First-principles data

- Cu<sub>3</sub>In (I4/mmm, no. 139), Pd-on-Cu substitution (Pd<sub>Cu</sub>) (site 2 of 2), 1 in 24: GGA-PBEsol substitution energy -0.8 eV
- NiSi<sub>2</sub> (Fm-3m, no. 225), Be-on-Ni substitution (Be<sub>Ni</sub>), 1 in 8: r2SCAN+rVV10 (remark: doubtful: it includes the strain energy of another functional's geometry) substitution energy 2.3 eV
- Pd<sub>13</sub>Te<sub>3</sub> (Fd-3m, no. 227), Se-on-Te substitution (Se<sub>Te</sub>) (site 1 of 2), 1 in 6: r²SCAN substitution energy 0.4 eV
- Ca<sub>2</sub>TiPt<sub>3</sub>Si<sub>4</sub> (C222, no. 21), Pd-on-Pt substitution (Pd<sub>Pt</sub>) (4-fold site), 1 in 9: BEEF-vdW (remark: doubtful: it includes the strain energy of another functional's geometry) substitution energy 0.6 eV
- montroydite (HgO), Cd-on-Hg substitution (Cd<sub>Hg</sub>), 1 in 16: rVV10 substitution energy -1.2 eV
- pyrochlore Mn<sub>2</sub>Sb<sub>2</sub>O<sub>7</sub>, S-on-O substitution (S<sub>O</sub>) (4-fold site), 1 in 28: HSE06 (remark: not the ground state; doubtful: it includes the strain energy of another functional's geometry) substitution energy 1.1 eV
- HfIrCoIn (F-43m, no. 216), Rh-on-Co substitution (Rh<sub>Co</sub>), 1 in 8: HSE06 substitution energy -1.1 eV
- Sc<sub>2</sub>Rh<sub>5</sub>B<sub>2</sub>Ge (P4/mbm, no. 127), Ta-on-Sc substitution (Ta<sub>Sc</sub>), 1 in 8: LDA (remark: doubtful: it includes the strain energy of another functional's geometry) substitution energy 1.9 eV
- Ba<sub>3</sub>W<sub>2</sub>O<sub>9</sub> (R-3m, no. 166), Ca-on-Ba substitution (Ca<sub>Ba</sub>) (site 1 of 2), 1 in 12: OFR2 (remark: doubtful: it includes the strain energy of another functional's geometry) substitution energy 0.6 eV
- Zr<sub>4</sub>BN<sub>2</sub> (Cmcm, no. 63), O-on-N substitution (O<sub>N</sub>), 1 in 12: GGA-PBEsol substitution energy -1.6 eV
- CuCo<sub>2</sub>As<sub>2</sub>O<sub>8</sub> (P-1, no. 2), Ge-on-As substitution (Ge<sub>As</sub>), 1 in 8: r2SCAN+rVV10 (remark: doubtful: it includes the strain energy of another functional's geometry) substitution energy -0.5 eV
- NiCu<sub>6</sub>Al (P4/mmm, no. 123), Au-on-Cu substitution (Au<sub>Cu</sub>) (next to 2 Al, 8 Cu and 2 Ni), 1 in 24: r²SCAN substitution energy 0.0 eV
- CaCoGa4 (P21/m), Ni substituting for Co, 1 in 4: PET-OMat-S (machine-learned potential) substitution energy -0.5 eV
- CdCN<sub>2</sub> (R-3m, no. 166), Pt-on-Cd substitution (Pt<sub>Cd</sub>), 1 in 16: r²SCAN substitution energy 3.2 eV
- YZr<sub>11</sub> (P6/mmm, no. 191), Hf-on-Y substitution (Hf<sub>Y</sub>), 1 in 4: PET-OMat-S (machine-learned potential) substitution energy 0.1 eV
- Hf<sub>2</sub>Ge (I4/mcm, no. 140), Lu-on-Hf substitution (Lu<sub>Hf</sub>), 1 in 16: GGA-PBEsol substitution energy 0.5 eV
- TiAg<sub>2</sub>Cu<sub>3</sub>Al<sub>4</sub> (Cm, no. 8), Cd-on-Ag substitution (Cd<sub>Ag</sub>) (13-fold site), 1 in 6: PET-OMat-S (machine-learned potential) substitution energy 0.4 eV
- RuCu3Al6 (P3m1), In substituting for Al (site 1 of 6), 1 in 18: OFR2 (remark: doubtful: it includes the strain energy of another functional's geometry) substitution energy 0.6 eV
- CuAu-ordered CuInS2 (P-4m2), As substituting for In, 1 in 8: HSE06 substitution energy 2.7 eV
- Sc<sub>2</sub>Ni<sub>5</sub>Cu<sub>5</sub> (Pmmm, no. 47), Hf-on-Sc substitution (Hf<sub>Sc</sub>) (next to 10 Cu and 8 Ni), 1 in 4: MACE-MPA-0 (machine-learned potential) substitution energy 0.3 eV
- stannite-type Cu<sub>2</sub>CdGeTe<sub>4</sub>, Pd-on-Cd substitution (Pd<sub>Cd</sub>), 1 in 4: r²SCAN substitution energy 0.8 eV
- FrTl<sub>3</sub>I<sub>4</sub> (Cmmm, no. 65), In-on-Tl substitution (In<sub>Tl</sub>) (site 1 of 2), 1 in 12: vdW-DF2 (remark: doubtful: it includes the strain energy of another functional's geometry) substitution energy 0.2 eV
- Pt2S3 (C2/m), Se substituting for S (site 3 of 3), 1 in 18: rVV10 substitution energy 0.2 eV
- MgSiO<sub>3</sub> post-perovskite (Cmcm, no. 63), C-on-Si substitution (C<sub>Si</sub>), 1 in 6: HSE06 (remark: doubtful: it includes the strain energy of another functional's geometry) substitution energy 7.2 eV